First-principles data

rVV10 gives Sc4SSe3Te2 (R3m) (on the lattice of In4SSe3Te2) (remark: without LO-TO splitting) a highest Γ-point phonon frequency of 263 cm^-1.

r2SCAN gives monoclinic Ga₂Al₃O₈ (C2/m, #12) ((010) biaxial strain, ε∥ = +2%, ε⊥ = 0) (remark: without LO-TO splitting) a highest Γ-point phonon frequency of 746 cm^-1.

PBEsol predicts that tetragonal KNa₂VO₄ (I4̄2m, #121) (remark: without LO-TO splitting) has a highest Γ-point phonon frequency of 816 cm^-1.

r2SCAN gives A15 Nb₃Au ((111) biaxial strain, ε∥ = +3%, ε⊥ = 0) (remark: without LO-TO splitting) a highest Γ-point phonon frequency of 187 cm^-1.

PBEsol predicts that trigonal BaBiSbO₆ (P312, #149) (remark: without LO-TO splitting) has a highest Γ-point phonon frequency of 614 cm^-1.

HSE06 predicts that rhombohedral BaCu₂Al (R3̄m, #166) (remark: without LO-TO splitting) has a highest Γ-point phonon frequency of 294 cm^-1.

optB86b-vdW gives tetragonal Ta₂Pd (I4/mmm, #139) (remark: without LO-TO splitting) a highest Γ-point phonon frequency of 171 cm^-1.

GFN1-xTB (tight binding) predicts that hexagonal TiS (P6̄m2, #187) (shear strain of +1.5% between the [11̄00] and [0001] directions) (remark: without LO-TO splitting) has a highest Γ-point phonon frequency of 290 cm^-1.

rVV10 gives rhombohedral PdAlO₂ (R3̄m, #166) (remark: without LO-TO splitting) a highest Γ-point phonon frequency of 725 cm^-1.

PBEsol predicts that tetragonal Au₃CuCl₄ (I4̄2m, #121) (remark: without LO-TO splitting) has a highest Γ-point phonon frequency of 242 cm^-1.

SevenNet-l3i5 (machine-learned potential) gives InTaF6 (Fm-3m) (remark: without LO-TO splitting) a highest Γ-point phonon frequency of 647 cm^-1.

EAM (force field) gives L12 TaAl₃ (remark: without LO-TO splitting) a highest Γ-point phonon frequency of 292 cm^-1.

PBEsol gives D022 VAl₃ (+0.5% equibiaxial strain in (110)) (remark: without LO-TO splitting) a highest Γ-point phonon frequency of 394 cm^-1.

PBEsol gives trigonal BeMg₃SeTe₃ (P3m1, #156) (remark: without LO-TO splitting) a highest Γ-point phonon frequency of 455 cm^-1.

SevenNet-0 (machine-learned potential) gives orthorhombic In₃AsS₂ (Immm, #71) (remark: without LO-TO splitting) a highest Γ-point phonon frequency of 201 cm^-1.

PET-OMAD-S (machine-learned potential) predicts that rhombohedral InAl₃AsSb₃ (R3m, #160) (remark: without LO-TO splitting) has a highest Γ-point phonon frequency of 344 cm^-1.